| crystal | symmetry | functional | calculated energy band gap [eV] |
|---|---|---|---|
| trigonal YBaNaCl6 | P-31c | HSE06 hybrid DFT | 6.7 |